interstitial H at the Σ11 (113)[1-10] symmetric tilt grain boundary in L12 Al3Sc, 0.9 solute atoms per nm² by PBEsol + Landauer transport (remark: the same calculation in r2SCAN missed its lab check on pure metals' clean boundaries; may not be converged) → RA_doped − RA_clean -0.22 fΩ m², ASR (area-specific resistance) 1.49 fΩ m², ⟨R⟩, average electron reflection probability 46.2 %, G/A (Landauer) 0.3094 ×10¹⁵ S/m²
N at the Σ9 (221)[1-10] symmetric tilt grain boundary in fcc Ir, interstitial, 1.13 solute atoms per nm² by PBEsol + spin-orbit coupling + Landauer transport (remark: the same calculation in r2SCAN missed its lab check on pure metals' clean boundaries; may not be converged) → RA_doped − RA_clean 0.025 fΩ m², ASR (area-specific resistance) 0.697 fΩ m², ⟨R⟩, average electron reflection probability 56.6 %, G/A (Landauer) 0.8126 ×10¹⁵ S/m²
P substituting for Al at the Σ3 (112)[1-10] symmetric tilt grain boundary in CsCl-type RuAl, 2.29 solute atoms per nm² by PBEsol + Landauer transport (remark: the same calculation in r2SCAN missed its lab check on pure metals' clean boundaries; the solute hardly binds there; the solute's site lies off the boundary plane; may not be converged) → RA_doped − RA_clean 0.063 fΩ m², ASR (area-specific resistance) 0.685 fΩ m², ⟨R⟩, average electron reflection probability 48.4 %, G/A (Landauer) 0.7061 ×10¹⁵ S/m²
Cl at the Σ9 (221)[1-10] symmetric tilt grain boundary in fcc Cu, substituting for Cu, 5.21 solute atoms per nm² by PBEsol + Landauer transport (remark: the same calculation in r2SCAN missed its lab check on pure metals' clean boundaries; the solute changed the boundary's structure) → RA_doped − RA_clean 0.639 fΩ m², ASR (area-specific resistance) 0.885 fΩ m², ⟨R⟩, average electron reflection probability 50.2 %, G/A (Landauer) 0.5678 ×10¹⁵ S/m²
oxygen at a Σ13 (510)[001] symmetrical tilt grain boundary in body-centered cubic molybdenum, interstitial, 1.32 solute atoms per nm² by PBEsol + Landauer transport (remark: the same calculation in r2SCAN missed its lab check on pure metals' clean boundaries; may not be converged) → RA_doped − RA_clean 0.117 fΩ m², ASR (area-specific resistance) 0.677 fΩ m², ⟨R⟩, average electron reflection probability 46.2 %, G/A (Landauer) 0.6832 ×10¹⁵ S/m²
S substituting for Cu at the (211) twin boundary in θ-CuAl2, 1.36 solute atoms per nm² by LAK + Landauer transport (remark: the same calculation in r2SCAN missed its lab check on pure metals' clean boundaries; may include another fault beside the boundary; may not be converged) → RA_doped − RA_clean 0.201 fΩ m², ASR (area-specific resistance) 1.15 fΩ m², ⟨R⟩, average electron reflection probability 51.7 %, G/A (Landauer) 0.4505 ×10¹⁵ S/m²
C interstitial at the asymmetric Σ75 (3 -4 0)/(2 -11 10) grain boundary in fcc Rh (misorientation 52.2°), site ranked 3 of 141 from the most stable by a learned potential, 0.92 solute atoms per nm² by r2SCAN + Landauer transport (remark: this method missed its lab check on pure metals' clean boundaries) → RA_doped − RA_clean 0.014 fΩ m², ASR (area-specific resistance) 0.428 fΩ m², average probability that an electron coming from the (3 -4 0) grain is reflected 50.2 %, average probability that an electron coming from the (2 -11 10) grain is reflected 49.6 %, G/A (Landauer) 1.166 ×10¹⁵ S/m²
Ti at the Σ5 (310)[001] symmetric tilt grain boundary of Al (fcc), substituting for Al, 0.99 solute atoms per nm² by PBEsol + Landauer transport (remark: the same calculation in r2SCAN missed its lab check on pure metals' clean boundaries; the solute hardly binds there; the solute's site lies off the boundary plane; may not be converged) → RA_doped − RA_clean 0.114 fΩ m², ASR (area-specific resistance) 0.432 fΩ m², ⟨R⟩, average electron reflection probability 39.5 %, G/A (Landauer) 0.9162 ×10¹⁵ S/m²
P substituting for Ni at the Σ9 (221)[1-10] symmetric tilt grain boundary in CsCl-type NiAl, 1.35 solute atoms per nm² by LAK + Landauer transport (remark: the same calculation in r2SCAN missed its lab check on pure metals' clean boundaries; a lower structure may exist; may not be converged) → RA_doped − RA_clean -0.030 fΩ m², ASR (area-specific resistance) 1.15 fΩ m², ⟨R⟩, average electron reflection probability 54.8 %, G/A (Landauer) 0.4784 ×10¹⁵ S/m²
C on an interstitial site of the asymmetric 53° grain boundary (12,-10,-2,3)/(-4,-6,10,13) of hcp Ru, site ranked 1 of 123 from the most stable by a learned potential, 0.77 solute atoms per nm² by r2SCAN + Landauer transport (remark: this method missed its lab check on pure metals' clean boundaries) → RA_doped − RA_clean -0.006 fΩ m², ASR (area-specific resistance) 0.781 fΩ m², mean reflection probability, electrons incident from (12 -10 -2 3) grain 51.7 %, mean reflection probability, electrons incident from (-4 -6 10 13) grain 58.9 %, G/A (Landauer) 0.7083 ×10¹⁵ S/m²
aluminum replacing silicon at a (112)[1-10] symmetrical tilt boundary in C11b MoSi2, 1.22 solute atoms per nm² by r2SCAN + Landauer transport (remark: this method missed its lab check on pure metals' clean boundaries; may not be converged; sensitive to the cell, as the crystal has few channels) → RA_doped − RA_clean 3.2 fΩ m², ASR (area-specific resistance) 18.0 fΩ m², ⟨R⟩, average electron reflection probability 70.0 %, G/A (Landauer) 0.03890 ×10¹⁵ S/m²
Cl at the asymmetric 61.9° grain boundary (1 -5 5)/(-7 -1 1) (Σ17) in fluorite CoSi2, lowest arrangement found, 3.96 solute atoms per nm² by LAK + Landauer transport (remark: the same calculation in r2SCAN missed its lab check on pure metals' clean boundaries; the solute changed the boundary's structure; a lower structure may exist; may not be converged) → RA_doped − RA_clean -0.44 fΩ m², ASR (area-specific resistance) 2.65 fΩ m², average probability that an electron coming from the (1 -5 5) grain is reflected 67.9 %, average probability that an electron coming from the (-7 -1 1) grain is reflected 67.4 %, G/A (Landauer) 0.2554 ×10¹⁵ S/m²
Al substituting for Ni at the (101) twin boundary in MnP-type NiSi, 0.99 solute atoms per nm² by r2SCAN + Landauer transport (remark: this method missed its lab check on pure metals' clean boundaries; a lower structure may exist; may not be converged) → RA_doped − RA_clean -0.18 fΩ m², ASR (area-specific resistance) 1.49 fΩ m², ⟨R⟩, average electron reflection probability 48.2 %, G/A (Landauer) 0.3230 ×10¹⁵ S/m²